First-principles data

Crystal  Space group  Case  Functional  Substitution energy [eV]
K2NaInAs2  C2/c  P substituting for As, 1 in 8  HSE06 hybrid DFT  0.26